First-principles data

* Zr at the Σ3 (111)[1-10] symmetric tilt grain boundary of bcc Mo, one impurity atom per 0.69 nm²: DFT-PBEsol (remark: the same calculation in r2SCAN missed its lab check) segregation energy from a substitutional site in bulk Mo (negative if bound) (most stable site) -0.50 eV